Simulation summary

MnFe2Ga in P4/mmm by DFT (r2SCAN) (remark: not the ground state) → mean density of states in a window of roughly ±0.4 eV centred on EF 0.678 states/eV per atom, DOS spin polarization near EF -6.84 %, highest spin magnetic moment among all atomic sites 3.209 μB
NTe in Cmcm, started as P21/c by SCAN+rVV10 → mean density of states in a window of roughly ±0.4 eV centred on EF 0.212 states/eV per atom, total-energy difference E − E_Cmcm -0.93 meV/atom
tantalum(II) oxide (TaO) in I-4m2, fixed VO cell by rSCAN → mean density of states in a window of roughly ±0.4 eV centred on EF 0.790 states/eV per atom
Na3NiO2 in P42/mnm, no spin by WC (remark: doubtful: the average over energy may be far from the value at the Fermi level itself, and can even change the other way) → mean density of states in a window of roughly ±0.4 eV centred on EF 0.929 states/eV per atom
4Hb-tantalum(IV) sulfide, under uniaxial strain of +3% in the [1-100] direction, other dimensions fixed by DFT (LDA) → mean density of states in a window of roughly ±0.4 eV centred on EF 0.550 states/eV per atom
Hf4VSSe9 in P3m1, fixed Hf4ZrSSe9 cell by r2SCAN+D3(BJ) → mean density of states in a window of roughly ±0.4 eV centred on EF 0.203 states/eV per atom, DOS spin polarization near EF 69.89 %, highest spin magnetic moment among all atomic sites 1.538 μB
Ag9InSn2 in P-6m2, biaxial ε∥ = +1.5%, (0001) plane by DFT (r2SCAN) → mean density of states in a window of roughly ±0.4 eV centred on EF 0.293 states/eV per atom, average in-plane normal stress (+ tensile, − compressive) 1.820 GPa
Hf3NbO8 in Cmmm, +4.5% [010] uniaxial strain by optPBE-vdW → mean density of states in a window of roughly ±0.4 eV centred on EF 0.399 states/eV per atom